DFT results

formula	space group	system	theory	remark	ionization energy [eV]	observed
InGa4P3As2	R3m	(11-20) surface, 6.0 Å film	rev-vdW-DF2	-	5.26	-
tin zinc selenide SnZnSe2	R3m	two-dimensional crystal, 1L	HSE06@PBE	doubtful	6.74	-
ordered W0.5Mo0.5Te2	Pmma	two-dimensional crystal, 2L	DFT (LDA)	-	5.01	-
(10-10) wurtzite magnesium telluride surface	-	7.9 Å thick film	DFT-PBEsol	-	5.90	-
Al3Se2S	-	two-dimensional crystal	DFT (LDA)	-	6.01	-
(110) B2 cesium iodide surface	-	15.9 Å thick film	DFT-r2SCAN	-	5.17	CsI (Pm-3m): ionisation energy = 6.4 eV (photoemission threshold)
YF3 (yttrium trifluoride)	Pnma	(010) face, 6.9 Å thick film	SCAN	-	9.61	-
HfO2 (hafnia)	-	(010)-oriented film, ~8 Å thick	HSE06@PBE	-	4.91	-
GaN (gallium(III) nitride)	-	(110)-oriented film, roughly 8 Å in thickness, outermost Ga sites occupied by Al	DFT-PBE	-	5.31	-
GaNbO4 (gallium niobate)	Cmmm	(010) face, 10.0 Å thick film	HSE06@PBE	-	8.43	-
CdZnSe2	Cm	(010) surface, 6.2 Å film	DFT-HSE06	-	6.39	-
Hf3SnS6Se2	-	two-dimensional crystal	DFT-HSE06	-	6.76	-
scandium indium oxide ScInO3	C2/m	(100) face, 17.3 Å thick film	DFT-PBEsol	-	6.72	-
BiSbSTe2	R3m	sheet, 1 layer	PBE+D3(BJ)	doubtful	4.89	-
(001) rutile zinc difluoride surface	-	6.3 Å thick film	HSE06@PBE	-	10.02	-
(11-20) CdZrCSe surface	P3m1	4.0 Å thick film	PBE0@PBE	-	4.96	-